DFT results

DD-RSH-CAM gives Ni_Zn in zinc-blende ZnTe (remark: spin-orbit coupling matters here, and is left out; less sure for a partly filled d or f shell; this method missed its lab check) a transition level ε(1-/0) measured from the VBM of 2.21 eV and a transition level ε(1-/0) measured down from the CBM of 0.59 eV. HSE06 predicts that Mn on Mo's site in free-standing monolayer 2H-MoTe2 (remark: the defect holds the carrier little better than the perfect sheet does; such values missed their lab check) has a transition level ε(2-/1-) measured from the VBM of 1.69 eV, a transition level ε(2-/1-) measured down from the CBM of -0.12 eV and a vacuum-referenced (-1/-2) charge transition level of -3.52 eV. DD-r2SCAN gives Al_Si in alpha-quartz silicon dioxide (net spin 1 μB at charge 0 and 0 μB at charge -1) a transition level ε(1-/0) measured from the VBM of 3.06 eV and a transition level ε(1-/0) measured down from the CBM of 7.52 eV. G₀W₀@r2SCAN + r2SCAN relaxation energies gives Ni_Zr in t-zirconium dioxide (remark: less sure for a partly filled d or f shell; a charge may not be stable; the host's gap may be too narrow; not converged with the cell's size; not checked against measurements) a transition level ε(4+/5+) measured from the VBM of 0.69 eV. HSE06 predicts that Sn_S in wurtzite cadmium sulphide (remark: a charge may not be stable) has a transition level ε(1+/2+) measured from the VBM of 1.22 eV, a transition level ε(1+/2+) measured down from the CBM of 1.01 eV, a transition level ε(0/1+) measured from the VBM of 1.42 eV and a transition level ε(0/1+) measured down from the CBM of 0.80 eV. r2SCAN+rVV10 gives an adatom of O on free-standing monolayer SnO (remark: one charge is never the lowest in HSE06 (negative U); such values missed their lab check) a transition level ε(1-/0) measured from the VBM of 2.40 eV, a transition level ε(1-/0) measured down from the CBM of 1.02 eV, a vacuum-referenced (0/-1) charge transition level of -3.46 eV, a transition level ε(2-/1-) measured from the VBM of 2.18 eV, a transition level ε(2-/1-) measured down from the CBM of 1.24 eV and a vacuum-referenced (-1/-2) charge transition level of -3.67 eV. rev-vdW-DF2 predicts that C on Se's site in free-standing monolayer MoSSe (Janus 2H) (remark: such values missed their lab check) has a transition level ε(1-/0) measured from the VBM of 1.24 eV, a transition level ε(1-/0) measured down from the CBM of 0.37 eV and a vacuum-referenced (0/-1) charge transition level of -4.62 eV. HISS gives a Ge_Si-Vac_N pair in β-silicon nitride (P6_3/m) (on the N site with 3 Si neighbours at a mean 1.73 Å, net spin 1 μB at charge 0 and 0 μB at charge -1, in a metastable form at charge -1) (remark: this method missed its lab check) a transition level ε(1-/0) measured from the VBM of 3.56 eV and a transition level ε(1-/0) measured down from the CBM of 3.07 eV. HISS gives N_O in wurtzite zinc(II) oxide (P6_3mc) (net spin 2 μB at charge +1 and 1 μB at charge 0) (remark: one charge is never the lowest (negative U); this method missed its lab check) a transition level ε(0/1+) measured from the VBM of 0.87 eV and a transition level ε(0/1+) measured down from the CBM of 2.59 eV. G₀W₀@r2SCAN + r2SCAN relaxation energies gives Ag_Zn in rhombohedral indium gallium zinc oxide (R3m) (remark: less sure for a partly filled d or f shell; the host's gap may be too narrow; not converged with the cell's size; not checked against measurements) a transition level ε(0/1+) measured from the VBM of 1.40 eV and a transition level ε(1-/0) measured from the VBM of 2.56 eV. HSE06 predicts that interstitial W in HfO2 (Pca21) (remark: a lower state may be missing; spin-orbit coupling matters here, and is left out; less sure for a partly filled d or f shell; a charge may not be stable; the host's gap may be too narrow; this method missed its lab check) has a transition level ε(3+/4+) measured from the VBM of 2.71 eV, a transition level ε(3+/4+) measured down from the CBM of 3.36 eV, a transition level ε(2+/3+) measured from the VBM of 2.81 eV and a transition level ε(2+/3+) measured down from the CBM of 3.27 eV. r2SCAN+rVV10 with spin–orbit coupling predicts that Y on Mo's site in free-standing monolayer 2H-MoS2 (remark: such values missed their lab check) has a transition level ε(0/1+) measured from the VBM of -0.20 eV, a transition level ε(0/1+) measured down from the CBM of 1.93 eV, a vacuum-referenced (+1/0) charge transition level of -6.32 eV, a transition level ε(1-/0) measured from the VBM of 0.71 eV, a transition level ε(1-/0) measured down from the CBM of 1.02 eV and a vacuum-referenced (0/-1) charge transition level of -5.41 eV.